Computed values

r2SCAN meta-GGA predicts that Sb incorporated on the Mg sublattice (site 1 of 2) in magnesium pyrosulfate (MgS2O7) (#2) (x_Sb = 16.7%) has a net spin magnetization integrated over the cell of 1 μ_B and a largest atomic spin magnetic moment of 0.286 μ_B.